{"compound": "gas-phase dissociative electron attachment e⁻ + TiMeCl2 → TiCl2 + CH3⁻", "method": "r2SCAN-D4//ωB97X-D3(BJ)", "remark": "not checked against measurements", "thermodynamic threshold (T = 0 K) [eV]": 2.64}
{"compound": "reaction TiCl(NH₃)(g) + e⁻ → TiCl⁺(g) + NH₃(g) + 2e⁻", "method": "PBE0-D3(BJ)//ωB97X-D3(BJ)", "remark": "not checked against measurements; a ground state's spin is unsure", "thermodynamic threshold (T = 0 K) [eV]": 8.17}
{"compound": "the gas-phase dissociative electron attachment e⁻ + SnF(OH)3 → SnF(OH)2⁻ + OH", "method": "CCSD(T)//ωB97X-D3(BJ)", "remark": "not checked against measurements", "thermodynamic threshold (T = 0 K) [eV]": 0.45}
{"compound": "Cl atom elimination from VO₂Cl upon gas-phase electron capture to leave the VO₂⁻ anion", "method": "CCSD(T)//ωB97X-D3(BJ)", "remark": "not checked against measurements; some of this molecule's thresholds have a large triples correction", "thermodynamic threshold (T = 0 K) [eV]": 2.62}
{"compound": "the gas-phase dissociative electron attachment e⁻ + AlBr2I → AlBrI⁻ + Br", "method": "r2SCAN-D4//ωB97X-D3(BJ)", "remark": "not checked against measurements", "thermodynamic threshold (T = 0 K) [eV]": 1.76}
{"compound": "I⁻ + ZnH⁺ ion-pair channel of gas-phase ZnHI under electron impact", "method": "r2SCAN-D4//ωB97X-D3(BJ)", "remark": "not checked against measurements", "thermodynamic threshold (T = 0 K) [eV]": 8.50}
{"compound": "the gas-phase ion-pair formation e⁻ + WMe6 → WMe5⁺ + CH3⁻ + e⁻", "method": "B2GP-PLYP-D3(BJ)//ωB97X-D3(BJ)", "remark": "not checked against measurements", "thermodynamic threshold (T = 0 K) [eV]": 8.06}
{"compound": "appearance of F⁺ from gaseous InF₂(OH) under electron impact (co-products: InF(OH) + 2 e⁻)", "method": "B2GP-PLYP-D3(BJ)//ωB97X-D3(BJ)", "remark": "not checked against measurements", "thermodynamic threshold (T = 0 K) [eV]": 21.77}